First-principles data

[rev-vdW-DF2] hydrogen outdiffusion at the molybdenum (100) surface, 15.1 H/nm² adlayer (12 per cell), initial state: weakest-bound atom at its most stable site up to 2.15 Å deep, final state: at its most stable surface site, others adsorbed throughout (remark: not checked against measurements): zero-point-exclusive overall barrier height = 0.16 eV, zero-point energy correction to the barrier = -0.04 eV, attempt frequency at 300 °C = 1.1e+13 s⁻¹
[r2SCAN on r2SCAN+rVV10 geometries] adsorbate-free Co(0001), adsorbed product of the step NMe2* → NMe* + CH3* (earlier: NMe2 is adsorbed alone), surface coverage 1.19 nm⁻² (remark: the product may have lower forms): WF after adsorption = 4.20 eV
[r2SCAN+rVV10//rev-vdW-DF2] H2 adsorbed on Rh(111) precovered with 4.0 CHC per nm², 1.01 nm² cell (remark: the same calculation in rev-vdW-DF2 missed its lab check on clean surfaces; the surface itself rearranges; an adsorbed state may be short-lived; it may split as it lands; the slab's lower magnetic state isn't used): adsorption energy relative to that on the clean surface (positive = destabilized) = 0.20 eV
[PBEsol at r2SCAN's lattice] zincblende GaAs, N-O pair (N_As–O_As), charge +1, Cs symmetry, local vibrational mode: the 2nd highest of 6: vibrational wavenumber in the harmonic approximation using a cell with 64 sites and a single k point = 427 cm⁻¹
[PBEsol on r2SCAN+rVV10 geometries] a shorted capacitor of tetragonal (P4mm) PbTiO3 (001) between Pt(001) electrodes, 17 cation planes thick, ending in TiO2, fcc Pt strained to fit the film, abrupt single-domain model, with Al in place of all the outermost cations at its top interface, polarized toward the top interface, reached by spontaneous reversal from the opposite polarity (remark: the same calculation in HSE06 missed its lab check; carriers spilled into the film in r2SCAN+rVV10, so barriers and fields reflect a pinned band edge, not the interface): Φn (P pointing away from the interface) = 0.52 eV, electron barrier Φe at the interface with positive bound polarization charge = -0.13 eV, hole barrier height for polarization directed away from the interface = 1.12 eV, hole Schottky barrier height with polarization pointing toward the interface = 1.78 eV
[TASK] V_O carrying 2 extra H atoms near the amorphous Al2O3/orthorhombic Hf0.5Zr0.5O2(100) interface, 0.7 Å into the a-Al2O3 from interface 1 (remark: one site in one model; a metastable level in HSE06; the same calculation in HSE06 missed its lab check): E(+2/+1) − Ev, orthorhombic Hf0.5Zr0.5O2 = 4.67 eV, E(+1/0) − Ev, orthorhombic Hf0.5Zr0.5O2 = 1.79 eV
[DFT (r2SCAN)] amorphous indium gallium zinc oxide with an atomic ratio of In:Ga:Zn = 4:1:1, H atom (neighbours In at 2.06 Å (which has 5 O), In at 2.12 Å (4 O), In at 2.19 Å (4 O); nearest O at 2.71 and 2.75 Å) at an O vacancy holding one H (charge +1; as H on metal; the missing O was bonded to 3 In; nearest metals In at 2.1 Å, In at 2.2 Å, In at 2.2 Å, In at 3.0 Å and In at 3.5 Å) (remark: such values missed their lab check, which had only other elements; a learned potential made the glass; the sign means little, as η is near 1): quadrupolar coupling C_Q(²H) = -0.027 MHz, EFG asymmetry parameter η = 0.96
[PBE0-D3(BJ)/SMD//B3LYP-D4] Si-Si bond cleavage in Si(SiH3)2F-SiH3 (a cluster model of silicon) by NH2O⁻ in aqueous solution, 3 additional explicit water molecules, 1 M etchant, associative mechanism (remark: this method missed its lab check): Gibbs free energy of the first intermediate (adduct) relative to the separated reactants at 25 °C = -10.0 kJ mol⁻¹, Gibbs energy at 25 °C of the second transition state, where the silicon–oxygen bond forms, referenced to infinitely separated reactants = 13.6 kJ mol⁻¹, Gibbs free energy of the second intermediate (adduct) relative to the separated reactants at 25 °C = 4.0 kJ mol⁻¹, ΔG of the third saddle point relative to separated reactants, breaking of the Si-Si bond, 25 °C = 36.8 kJ mol⁻¹, relative free energy ΔG of the bond-cleaved intermediate Int3 bearing a new group on the centre at 25 °C (separated reactants taken as zero) = 3.1 kJ mol⁻¹, Gibbs free energy change at 25 °C from the separated reactants to transition state 4 (H-transfer step) = 7.6 kJ mol⁻¹
[transition-state theory on RPBE//r2SCAN+rVV10] Si0.5Ge0.5(100)-(2×1):Cl (one Cl per dimer atom), etch step (*Ge)GeCl3 + H(g) → *Ge• + GeHCl3(g) (H• breaking the last Ge-Ge back bond; once the site has reacted with 2 Cl2), at a site with one Ge that starts bonded to Cl at 2.17, Cl at 2.17, Cl at 2.19 and Ge at 2.57 Å, whose 2.57 Å bond breaks, 1.22 nm² cell (remark: r2SCAN+rVV10 missed its lab check on barriers; a lower path may exist; includes the strain of a crowded layer; one random arrangement of the alloy; semilocal DFT tends to lower or remove radicals' barriers): log10 of the forward rate per vacant site (s⁻¹) from the gas at a reactant partial pressure of 1 Torr and 25 °C = -2.9, log10 of the forward rate per vacant site (s⁻¹) from the gas at a reactant partial pressure of 1 Torr and 250 °C = 0.5, log10 of the forward rate per vacant site (s⁻¹) from the gas at a reactant partial pressure of 1 Torr and 600 °C = 2.4
[r2SCAN with semicore states] amorphous In-Ga-Zn oxide (In:Ga:Zn = 1:1:2), O atom (bonded to 1 In, 1 Ga and 2 Zn at 1.85 to 2.31 Å), defect-free, quenched sample 8 (remark: such values missed their lab check; a learned potential made the glass): nuclear quadrupole coupling constant C_Q of ¹⁷O = -3.42 MHz
[hybrid DFT (HSE06)] o-HfO2 (#29), Zr-vacancy pair (Zr_Hf–v_O), charge -1, spin 1/2, on the O site with 4 Hf at a mean 2.18 Å, about C1 symmetry, nucleus: Zr with 6 O at 2.10 to 2.42 Å, part of the defect and with the most spin (remark: not checked against measurements; the electron may be partly the host's own; the sign means little, as η is near 1): ⁹¹Zr quadrupole coupling constant CQ = 17.7 MHz, EFG asymmetry parameter η = 0.94
[scalar-relativistic r2SCAN] an isolated pair of neutral Lu and Ta atoms, lowest electronic state found, relative to the separate atoms (remark: not checked against measurements): V(r = 0.4 Å) = 9855.8 eV, V(r = 0.45 Å) = 6843.2 eV, V(r = 0.5 Å) = 4835.1 eV, V(r = 0.6 Å) = 2474.5 eV, V(r = 0.7 Å) = 1319.7 eV, V(r = 0.8 Å) = 742.7 eV
[r2SCAN+rVV10] polar Pca2₁ phase of Hf0.5Zr0.5O2 with 12.5 cat.% Y and compensating vacancies on 3.12% of O sites, (001) film, -2% biaxial strain, Hf14Zr14Y4O62 SQS cell, homogeneous polarization switching via Pbcm with O crossing the cation planes (remark: not checked against measurements): polarisation switching barrier = 149.7 meV per formula unit, ΔE between final and initial polarization states, E_final − E_initial, with dopants kept on their original sites = 23.4 meV per formula unit, Ps = ΔP/2 along the c axis = 74.0 μC/cm2
[DFT (r2SCAN)] Ga2O3 in the amorphous phase, Ga atom (bonded to 5 O; 3.03 Å from the defect) at interstitial H (charge -1; as a hydroxyl; nearest metals Ga at 2.4 Å, Ga at 2.6 Å, Ga at 3.0 Å, Ga at 3.4 Å and Ga at 3.4 Å) (remark: such values missed their lab check; a learned potential made the glass; metals trap two of the electrons; includes a lasting rearrangement of the glass): ⁷¹Ga NMR quadrupolar coupling parameter C_Q = -17.0 MHz, EFG asymmetry parameter η = 0.66
[TASK on r2SCAN geometries] BAs:Mg (F-43m, N_Mg = 5.7×10²⁰ cm⁻³, 1.56% of B sites), non-SOC calculation, ordered array of neutral impurities, host at its undoped r2SCAN lattice constants (remark: not checked against measurements): VBM shift upon doping, with host-core alignment = 0.170 eV, unfolded spectral weight of the valence band maximum = 82 %, magnesium character of the valence band edge = 1.3 %, doping-induced conduction band edge shift (aligned at the host cores) = 0.040 eV, remaining spectral weight at the bottom of the conduction band = 97 %, Mg contribution to the conduction band minimum = 0.2 %
[rev-vdW-DF2] solid Pr(C13H23)3 (C13H23 has SMILES C=C(C=C([CH2-])C(C)(C)C)C(C)(C)C), crystalline molecular solid, P-1 symmetry, primitive-cell Z = 2 (remark: this method missed its lab check on differences between like compounds; this functional's sublimation energies depend on the pseudopotentials): static sublimation energy without vibrational contributions = 173.3 kJ mol⁻¹, enthalpy of sublimation at 298 K, estimated as the static sublimation energy minus 2RT = 168.3 kJ mol⁻¹, E_coh (relative to isolated molecules at the in-crystal geometry) = 178.1 kJ mol⁻¹, ΔE_relax (isolated molecule, crystal geometry → optimized geometry) = -4.8 kJ mol⁻¹
[HSE06 on r2SCAN+rVV10 geometries] m-Hf0.5Zr0.5O2 (P21/c) with 3.12% N and 3.12% F on the anion sublattice, σ = 0, single SQS configuration, Hf16Zr16O60N2F2 (remark: not checked against measurements): highest occupied state relative to that of the ferroelectric Pca2_1 phase (anion alignment) = 0.02 eV, CBM relative to the polar Pca21 phase's CBM, anion-aligned = -0.20 eV
[r2SCAN on HSE06 geometries] C (#227), Be substitutional (Be_C), charge 0, spin 1, about Cs symmetry, nucleus: C with 4 C at 1.50 to 1.55 Å, 1.5 Å from the atom with the most spin, mean of 2 alike, the higher in isotropic coupling's size of 2 such: site spin magnetisation (Voronoi-cell integration) = 0.009 electrons
[RPBE//r2SCAN+rVV10] InN(000-1)-(2×2)-In_ad, clean surface, reaction AlCl3(g) → AlCl2* + Cl* (dissociative adsorption; AlCl2 goes to the N rest atom and Cl to the In adatom) at an adatom and the nearest rest atom (bare In and bare N), surface supercell of 1.30 nm² (remark: not checked against measurements): adsorption energy prior to reaction, negative for binding = -2.83 eV, reaction energy from separated reactants to product = -3.08 eV
[r2SCAN+rVV10] HNMe2 adsorbed on bare Ru(10-10), coverage 1.09 per nm², intact: adsorbate charge state from Bader charge analysis (net charge, electron gain negative) = 0.12 e, work function change upon adsorption = -1.16 eV
[rev-vdW-DF2//r2SCAN+rVV10] Ge(111):H with one H on every top-layer Ge atom, plus 1.6 adsorbed H per nm², removal of one surface atom as GeH(g), cell area 1.25 nm² (remark: not checked against measurements; a rebuilt layer, which a real surface needn't reach; an upper bound): removal energy of the most easily removed site found, with surface species providing any ligands = 4.81 eV
[r2SCAN-D4//ωB97X-D3(BJ)] gas-phase ligand exchange Pt(MeCp)(CH3)3 + GeH4 → PtH(MeCp)(CH3)2 + GeH3CH3 (remark: not checked against measurements): enthalpy of reaction at 298 K = -39.4 kJ mol⁻¹
[PBEsol ΔSCF on r2SCAN geometries] ordered Hf0.5Zr0.5O2 (#7), La-vacancy pair (La_Zr–v_O), polar orthorhombic phase, Hf and Zr in alternate (001) planes, charge +1, on the O site with 2 Zr at 2.04 to 2.16 Å and 1 Hf at 2.13 Å, atom: Hf with 6 O at 2.02 to 2.15 Å, 2.4 Å from the defect (remark: such values missed their lab check, which had only other elements; the frozen core may make Hf's shifts 10 to 20% too large): Hf 4f core-level shift (CLS) referenced to the ideal bulk crystal = 0.17 eV
[LAK on r2SCAN geometries] amorphous indium gallium zinc oxide with an atomic ratio of In:Ga:Zn = 3:2:1, O atom (bonded to 1 Ga and 2 Zn; 3.19 Å from the defect) at interstitial H (charge -1; as a hydroxyl; nearest metals In at 2.4 Å, Zn at 2.4 Å, In at 2.5 Å, Ga at 2.6 Å and In at 3.1 Å) (remark: such values missed their lab check; a learned potential made the glass; metals trap two of the electrons, and in HSE06 such forms are almost never as stable as charge +1; the sign means little, as η is near 1): nuclear quadrupole coupling constant C_Q of ¹⁷O = 3.89 MHz
[hybrid DFT (HSE06)] α-quartz SiO2 (#154), B-Zr pair (B_Si–Zr_Si), charge 0, spin 1/2, about C1 symmetry, nucleus: Si with 4 O at 1.61 to 1.63 Å, 3.9 Å from the atom with the most spin (remark: the isotropic part lacks core polarization): ²⁹Si HFC Axx (principal value of smallest magnitude) = 1.13 MHz, ²⁹Si A-tensor principal component of second-largest magnitude = 1.60 MHz, largest-magnitude principal value of the ²⁹Si hyperfine tensor = 1.63 MHz
[LAK on r2SCAN geometries] AlAs:O (F-43m, N_O = 6.8×10²⁰ cm⁻³, 3.12% of As sites), periodic impurity array (q = 0), undoped r2SCAN latt. params., site sym. 3m, w/o SOC (remark: not checked against measurements): VBM shift upon doping, with host-core alignment = -0.025 eV, unfolded spectral weight of the valence band maximum = 89 %, oxygen character of the valence band edge = 0.6 %, exchange splitting of the valence band maximum (minority minus majority spin) = 0.012 eV, doping-induced conduction band edge shift (aligned at the host cores) = 0.051 eV, remaining spectral weight at the bottom of the conduction band = 89 %
[DD-PBE0 on HSE06 geometries] α-Al2O3 (R-3c), Hf on Al's site next to N on O's site, charge +1, spin 1/2, about C1 symmetry: sum of Al atomic spin populations = 0.01 electrons, sum of Hf atomic spin populations = 0.01 electrons, sum of N atomic spin populations = 0.83 electrons, sum of O atomic spin populations = 0.14 electrons
[r2SCAN+rVV10] adsorbed Au monomer on compressively strained Ta(110) (3%, biaxial) (remark: this method missed its lab check on metal adatoms): adsorption energy referenced to the isolated gas-phase atom (negative if bound) = -4.790 eV
[r2SCAN+rVV10] Ge4SeS3 (P-1), Pb on Ge's site, an ordered alloy, on the 2i site with 3 S neighbours at a mean 2.44 Å: nearest-neighbour Pb–S distance, charge state 0 = 2.76 Å, Pb off-site displacement, q = 0 = 0.25 Å
[DFT (r2SCAN)] amorphous InGaZnO4, O atom (bonded to 2 Ga and 2 Zn; 2.77 Å from the defect) at an O vacancy holding one H (charge -1; as H on metal; the missing O was bonded to 1 In and 2 Ga; nearest metals Ga at 1.7 Å, Ga at 1.8 Å, In at 2.4 Å, Zn at 2.8 Å and Zn at 3.2 Å) (remark: not checked against measurements; a learned potential made the glass; metals trap two of the electrons, and in HSE06 such forms are almost never as stable as charge +1; without the cell's charged background, about 0.2 eV higher per unit of positive charge; with the core hole its sign may differ): initial-state O 1s core-level binding energy shift relative to the O average in the defect-free film = -0.14 eV, ΔEB(O 1s, initial state) with respect to the same site in the defect-free cell = -0.04 eV
[RPBE//rev-vdW-DF2] CNH adsorbate on the Si/Ti-terminated Ti5Si3(0001) facet (remark: the same calculation in rev-vdW-DF2 missed its lab check; the program warned about an electronic state; an adsorbed atom has sunk below the surface): formation energy referenced to gas-phase CH4, NH3 and H2 = 1.19 eV
[r2SCAN+rVV10] β-Si3N4(0001) with NH2 and NH coverages of 6.0 and 6.0 nm⁻², etch step (*N)2(*NH)SiCl + HCl(g) + H2O(g) → (*N)(*NH)SiCl2 + *NH + H2O(g) (HCl breaking the Si-N back bond (to *N), with H2O as the proton's relay), in-plane cell area of 1.50 nm² (remark: this method missed its lab check on barriers; a higher saddle may lie on the way): saddle-point energy relative to the separated-reactant asymptote = 1.39 eV, reverse activation barrier measured from an intermediate state = 0.23 eV